Computed values

At the MACE-MPA-0 (machine-learned potential) level, Ti4Mn3Ru [Pmmm] shows a formation energy from the elements of -0.40 eV per atom.
At the N12 level, Mg5NiIn [P4/mmm] shows a V/N of 19.9 Å3/atom.
According to PBEsol, UCuSn [P63/mmc] (+1% biaxial strain in the (0001) plane) has a net spin moment of 0.85 μ_B/atom.
At the r2SCAN level, Ni3Co3Ga2 [Pmmm] (under biaxial strain of +3.6% in the (001) plane) shows a net spin moment of 0.70 μ_B/atom.
At the r2SCAN level, SrCa3Rh2Ag2N2 [Fmmm] shows an incompressibility of 78 GPa.
According to r2SCAN, TiMo2TaSi4 [Pmm2] (under biaxial strain of +1.2% in the (100) plane) has a unit-cell parameter a of 3.083 angstrom, a lattice constant b of 8.054 angstrom, a unit-cell edge length c of 4.842 angstrom, a calculated density of 7.362 g/cm³, a mean nearest-neighbour (NN) spacing of 2.603 angstrom and a shortest bond length from Si to its first coordination sphere of 2.569 angstrom.
According to TM, Sr4SSe3 [Cmmm] has a formation energy from the elements of -2.18 eV per atom.
At the HSE06 level, CrPt2In [P4/mmm] (under biaxial strain of +2.4% in the (001) plane) (remark: doubtful: the run may have ended in a false, metastable or unconverged electronic or spin state) shows a maximum site-projected spin moment of 3.797 Bohr magnetons.
According to AM05, Ag2SbOF5 [Imm2] has a lowest Γ-point phonon frequency excluding acoustic modes (imaginary reported as negative) of -34.31 cm⁻¹.
According to HSE06, Ag2Cr3NbS8 [R-3m] (up-up-down spin configuration) has a maximum site-projected spin moment of 2.974 Bohr magnetons and a relative energy (ferromagnetic start = 0) of 36.45 meV per Cr atom.
At the r2SCAN level, Rh3Ni3Ru2Al8 [P4mm] shows a calculated density of 7.388 g/cm³, a mean nearest-neighbour (NN) spacing of 2.533 angstrom, a unit-cell parameter a of 4.172 angstrom and a unit-cell edge length c of 11.66 angstrom.
At the LDA level, Ca3Cu2O5 [Immm] (under biaxial strain of -0.5% in the (010) plane) shows a density of electronic states g(E) within roughly 0.2 eV on either side of the Fermi level of 0.226 states/eV per atom.
According to HSEsol, SrCF [C2/m] has a computed bandgap energy of 4.83 eV.
At the HSE06+D3(BJ) level, Lu2Br5 [P2_1/m] shows a V/N of 26.9 Å3/atom.
According to r2SCAN, Ca2ZrTiO6 [P4/mmm] has a unit-cell parameter a of 4.009 angstrom, a unit-cell edge length c of 7.951 angstrom, a calculated density of 4.097 g/cm³ and a mean nearest-neighbour (NN) spacing of 2.113 angstrom.
At the PET-OMat-S (machine-learned potential) level, Pb2Sn2MgSe5 [R3m] shows a single-crystal elastic constant C44 of 35.36 GPa, a Poisson's ratio (Voigt–Reuss–Hill average) of 0.290, an aggregate compressional wave velocity V_P of 3.456 km s⁻¹, an aggregate shear-wave velocity V_S of 1.879 km s⁻¹ and a θ_D^el of 207.2 K.